{"formula": "interstitial H near the interface of SiO2 on the polar faces of 4H-SiC (model 3)", "case": "0.1 Å into the amorphous SiO2 from interface 2, the C face, (000-1), of 4H-SiC against SiO2, bonded to 1 C at charge +1, bonded to 1 Si at charge -1", "xc": "r²SCAN", "remark": "one site in one model; its depth differs with its charge; the same calculation in HSE06 missed its lab check", "position of the +1/-1 charge transition level relative to the valence-band maximum of 4H-SiC [eV]": 1.83}